First-principles data

crystal, symmetry, case, method, remark, result
TaMoRuCo4Rh, Amm2, -, DFT (PBEsol), -, DOS within ~0.4 eV of EF 0.910 states/eV per atom; formation energy referenced to the Amm2 phases of TaMoRuCo5 and TaMoRuRh5 0.691 meV/atom
La2IrRhB2N2(001) surface, "P-4m2, #115", 15.0 Å thick layer, MGGAC, -, DOS within ~0.2 eV of EF 0.223 states/eV per atom
TaNb3Ru5Co, "Cm, #8", -, DFT (PBEsol), -, enthalpy of formation -0.2 eV per atom
barium silicide, "P6/mmm, #191", "substitutional Pd on the Si site (Pd_Si), 1/24 substitution", r2SCAN meta-GGA, -, DOS within ~0.4 eV of EF 0.437 states/eV per atom
Ir2ZnAl(110) surface, "Fm-3m, #225", 10.6 Å thick layer, HSE06 hybrid DFT, doubtful: it includes the strain energy of another functional's geometry, surface energy per unit area 2.4 J m-2
La2Ni(110) surface, "C2/m, #12", 10.5 Å thick layer, HSE06 hybrid DFT, -, calculated electronic band gap 0.0 eV
La2Au7Al3, P2/m, "Pb substituting for Al (next to 2 Al and 6 Au), 1 in 6", PET-MAD-S 1.6 (machine-learned potential), -, energy of substitution 0.8 eV
AgCu7(110) surface, "P4/mmm, #123", 7.4 Å thick layer, r2SCAN meta-GGA, -, surface energy per unit area 1.5 J m-2
Co3Ni4, "I4/mmm, #139", "substitutional Ag on the Ni site (Ag_Ni) (site 2 of 2), dopant: Ag, 12.5%", PBEsol+DMFT, -, maximum dynamically screened moment of a d shell in the paramagnetic state 1.313 μB; highest instantaneous on-site magnetic moment of the d electrons 1.760 μB
MgZnGa(11-20) surface, "P-6m2, #187", 6.5 Å thick layer, r²SCAN+D3(BJ), -, surface energy per unit area 1.1 J m-2
ZrNi4Ag, "F-43m, #216", "substitutional Cu on the Ag site (Cu_Ag), 1/4 substitution", MS0, doubtful: it includes the strain energy of another functional's geometry, energy of substitution 0.0 eV
VSnPtS6, "Cm, #8", -, HSE06+D3(BJ), -, DOS within ~0.2 eV of EF 0.090 states/eV per atom; near-EF spin polarization 47.01 %; max. atomic spin moment ms 1.246 μB
Pd2In3, "C2/m, #12", -, SevenNet-l3i5 (machine-learned potential), -, volume 21 Å3/atom
Al8P5As3, "Pm, #6", -, MACE-MPA-0 (machine-learned potential), -, enthalpy of formation -0.6 eV per atom
TaNi4Cu, "F-43m, #216", "neutral C interstitial defect (C_i), 24-site supercell, all Δμ = 0 relative to the elemental phases", PET-MAD-S 1.6 (machine-learned potential), doubtful, ΔEf 2.2 eV
RuCo2Ni(11-20) surface, "R3m, #160", 5.1 Å thick layer, r2SCAN meta-GGA, doubtful, surface energy per unit area 2.5 J m-2
FeIr2, "P21/m, #11", "neutral H interstitial defect (H_i), 24-site supercell", HSE06 hybrid DFT, -, DOS within ~0.4 eV of EF 0.564 states/eV per atom; near-EF spin polarization -0.21 %; net μ_spin per cell 0.140 μB; max. atomic spin moment ms 3.456 μB
In3B3P5As, "P3m1, #156", "substitutional Ga on the B site (Ga_B) (next to 3 As and 1 P), 1/9 substitution", AM05, doubtful: it includes the strain energy of another functional's geometry, energy of substitution -1.2 eV
In4Ga2PAs5, "C2, #5", "substitutional Ti on the In site (Ti_In) (next to 3 As and 1 P), 1/12 substitution", r²SCAN+rVV10, -, energy of substitution 0.0 eV
CaIrInGa2Al(001) surface, "Pmma, #51", 21.3 Å thick layer, OFR2, -, DOS within ~0.2 eV of EF 0.387 states/eV per atom
Pd8AuSn2, "P-1, #2", "substitutional In on the Sn site (In_Sn), 1/6 substitution", MACE-MPA-0 (machine-learned potential), -, energy of substitution 0.1 eV
InAl3P4, "Pm, #6", "neutral H interstitial defect (H_i), 32-site supercell, all Δμ = 0 relative to the elemental phases", HSE06 hybrid DFT, doubtful: it includes the strain energy of another functional's geometry, ΔEf 2.0 eV
SnAt2, P63mc, "sheet, 1 layer", LDA (VWN), -, calculated Eg^dir 1.956 eV
C15 TaV2, "Fd-3m, #227", -, DFT (PBEsol), -, DOS within ~0.4 eV of EF 1.313 states/eV per atom
Fe5S4, "I4/m, #87", -, r2SCAN meta-GGA, doubtful: it includes the strain energy of another functional's geometry, enthalpy of formation -0.2 eV per atom
Pd20Te7, "R-3, #148", "substitutional Ni on the Pd site (Ni_Pd) (site 3 of 4), 1/20 substitution", HSE06 hybrid DFT, -, energy of substitution 0.8 eV
Ca3RhGa3Ge2, "P-62m, #189", "neutral Ge-on-Ga antisite (Ge_Ga), 27-site supercell", r2SCAN meta-GGA, -, DOS within ~0.4 eV of EF 0.399 states/eV per atom
InAl6Sb7, R3m, "neutral Sb vacancy (site 6 of 7), 42-atom cell, from the pure elements", r2SCAN meta-GGA, -, ΔEf 3.9 eV
Pt2S3Se, "P3m1, #156", "neutral Se-on-S antisite (Se_S) (site 3 of 6), 36-site supercell, all Δμ = 0 relative to the elemental phases", rVV10, -, ΔEf 0.2 eV
In3GaAl3P7, "Cm, #8", "neutral vacancy on the P sublattice (V_P) (site 3 of 7), 42-site supercell, all Δμ = 0 relative to the elemental phases", r²SCAN+rVV10, -, ΔEf 4.2 eV
GeSb2Te4, R3m, "Pb substituting for Ge, 1 in 4", r²SCAN+rVV10, -, a 4.253 Å; unit-cell parameter c 43.23 Å; avg. dopant–NN distance (3 neighbors) 3.042 Å; volume change per atom 2.285 %
Hf2ZrCoCu2Al3(110) surface, "Amm2, #38", 3.7 Å thick layer, WC, doubtful: it includes the strain energy of another functional's geometry, surface energy per unit area 2.4 J m-2